{"compound": "copper titanate", "space_group": "P1̄", "method": "DFT-PBEsol", "remark": "doubtful: the gap is so narrow that the bands may be inverted", "hole effective mass (harmonic mean over directions) [m_e]": 1.979}
{"compound": "NaSnF2Br", "space_group": "P21/m", "method": "DFT-PBEsol", "remark": "doubtful", "hole effective mass (harmonic mean over directions) [m_e]": 1.219}
{"compound": "Li4Sr4Bi3Sb", "space_group": "I4mm", "system": "+1.5% uniaxial strain along [100]", "method": "BLYP+D3(BJ)", "hole effective mass (harmonic mean over directions) [m_e]": 0.203}
{"compound": "W₂Mo₂S₇Te", "space_group": "P3m1", "method": "OFR2", "hole effective mass (harmonic mean over directions) [m_e]": 1.207}
{"compound": "wurtzite magnesium telluride", "space_group": "P6₃mc", "system": "under +1.8% shear between [11̄00] and [112̄0]", "method": "DFT-PBEsol", "hole effective mass (harmonic mean over directions) [m_e]": 0.443, "strain-induced change in total energy [meV atom⁻¹]": 0.365, "shear stress [GPa]": 0.195}
{"compound": "Ge₄H₈N₂S₂", "space_group": "C2/c", "method": "optB88-vdW", "hole effective mass (harmonic mean over directions) [m_e]": 2.628}
{"compound": "Ca2Zr3O8", "space_group": "C2/m", "method": "DFT-r2SCAN", "remark": "doubtful", "hole effective mass (harmonic mean over directions) [m_e]": 2.017}
{"compound": "MgHg2Zn3Te6", "space_group": "Pmm2", "system": "at 1 GPa", "method": "HLE17", "hole effective mass (harmonic mean over directions) [m_e]": 0.290}
{"compound": "Au₂KP", "space_group": "I4̄2d", "system": "+1.5% (001) biaxial strain", "method": "DFT-r2SCAN", "hole effective mass (harmonic mean over directions) [m_e]": 0.386, "strain-induced change in total energy [meV atom⁻¹]": 0.861, "average of the two in-plane principal stresses (tension taken as positive) [GPa]": 0.322}
{"compound": "Mg₃BeS₂Se₂", "space_group": "R3m", "method": "DFT-PBEsol", "hole effective mass (harmonic mean over directions) [m_e]": 0.572}
{"compound": "C₁₀H₅Cl₂NO₂", "space_group": "P1̄", "system": "external pressure of 3 GPa", "method": "rVV10", "remark": "doubtful: two programs disagree under rVV10", "hole effective mass (harmonic mean over directions) [m_e]": 3.907}
{"compound": "FeN₃O₃Br", "space_group": "P6₃mc", "method": "vdW-DF-C09", "remark": "doubtful", "hole effective mass (harmonic mean over directions) [m_e]": 5.115}
{"compound": "Te₂O₂SeS", "space_group": "Pm", "method": "DFT (LDA)", "hole effective mass (harmonic mean over directions) [m_e]": 0.821}
{"compound": "C₉H₄BrN₃S₂", "space_group": "P2₁/c", "method": "DFT (LDA)", "hole effective mass (harmonic mean over directions) [m_e]": 4.553}
{"compound": "Ge₆SnSe₈", "space_group": "R3̄", "system": "under +3.6% shear between [11̄00] and [0001]", "method": "r2SCAN+rVV10", "remark": "doubtful", "hole effective mass (harmonic mean over directions) [m_e]": 0.880}
{"compound": "C26H10N4S4", "space_group": "P-1", "method": "rev-vdW-DF2", "remark": "doubtful", "hole effective mass (harmonic mean over directions) [m_e]": 3.186}
{"compound": "C₅H₁₃N₃O₃", "space_group": "P1̄", "system": "-2% (001) biaxial strain", "method": "rVV10", "remark": "doubtful", "hole effective mass (harmonic mean over directions) [m_e]": 6.813}
{"compound": "Al₄CdSb₄Se", "space_group": "R3m", "method": "TASK", "hole effective mass (harmonic mean over directions) [m_e]": 0.274}
{"compound": "low cristobalite (silica)", "method": "GLLB-SC", "hole effective mass (harmonic mean over directions) [m_e]": 2.372}
{"compound": "Y₂SeH₄", "space_group": "R3̄m", "method": "PBEsol+SOC", "hole effective mass (harmonic mean over directions) [m_e]": 0.096}
{"compound": "chlorogermane", "space_group": "Cmc2₁", "system": "at the lattice parameters of SiH₃Cl", "method": "HSE06+D3", "remark": "doubtful", "hole effective mass (harmonic mean over directions) [m_e]": 1.583}
{"compound": "Hg₂PbS₃", "space_group": "P3m1", "method": "GLLB-SC", "remark": "doubtful", "hole effective mass (harmonic mean over directions) [m_e]": 0.816}
{"compound": "ordered Mg₀.₄Hg₀.₆Te", "space_group": "I4̄m2", "method": "DFT-r2SCAN", "hole effective mass (harmonic mean over directions) [m_e]": 0.175}
{"compound": "Mn₂PbCl₆", "space_group": "P3̄1m", "system": "ε_[0001] = -2%, uniaxial", "method": "DFT-PBEsol", "remark": "doubtful", "hole effective mass (harmonic mean over directions) [m_e]": 1.189}
{"compound": "KTO", "space_group": "Pm3̄m", "system": "+2% (110) biaxial strain", "method": "DFT-r2SCAN", "remark": "doubtful", "hole effective mass (harmonic mean over directions) [m_e]": 1.505}
{"compound": "Re₂HfS₃Se₂Te", "space_group": "Cm", "method": "LAK", "hole effective mass (harmonic mean over directions) [m_e]": 1.508}
{"compound": "GaInZnSe₃Te", "space_group": "P1", "system": "67% unlike-species pairs, P1 ordering", "method": "EV93", "hole effective mass (harmonic mean over directions) [m_e]": 0.434}
{"compound": "sulfur", "space_group": "P3₂21", "system": "+4.5% (112̄0) biaxial strain", "method": "r2SCAN+D3(BJ)", "hole effective mass (harmonic mean over directions) [m_e]": 1.302, "strain-induced change in total energy [meV atom⁻¹]": 22.83, "average of the two in-plane principal stresses (tension taken as positive) [GPa]": 3.319}
{"compound": "C6FCl2N3O6", "space_group": "C2", "system": "at 1.5 GPa", "method": "rVV10", "hole effective mass (harmonic mean over directions) [m_e]": 3.875}
{"compound": "CsYCdCl6", "space_group": "P312", "system": "on the lattice of CsScCdCl6", "method": "DFT-HSE06", "remark": "doubtful", "hole effective mass (harmonic mean over directions) [m_e]": 4.611}
{"compound": "monoclinic silver antimony sulfide", "space_group": "C2/c", "system": "+2.4% (100) biaxial strain", "method": "DFT-r2SCAN", "hole effective mass (harmonic mean over directions) [m_e]": 1.056, "strain-induced change in total energy [meV atom⁻¹]": 2.680, "average of the two in-plane principal stresses (tension taken as positive) [GPa]": 0.751}
{"compound": "PbRhHfLi", "space_group": "F4̄3m", "method": "DFT-r2SCAN", "hole effective mass (harmonic mean over directions) [m_e]": 0.483, "Hill shear modulus [GPa]": 57.83, "Hill-averaged Young's modulus [GPa]": 150.9, "elastic stiffness coefficient c11 [GPa]": 178.3, "elastic stiffness coefficient c12 [GPa]": 104.6}